Calculated properties

According to DFT-PBEsol, Th diffusion along the coincidence interface of Ir(111) with TiN(001) (matched at 16:11 surface cells, rotated by 4.3°, TiN strained by 3.6% and 0.3%) (remark: the same calculation in r2SCAN missed its lab check; an idealized interface) has a migration barrier of the pair of substitutional Th and a vacancy on Ir sites (along [-101]) of 2.76 eV and a migration barrier of the pair of substitutional Th and a vacancy on Ir sites (along [1-21]) of 2.76 eV.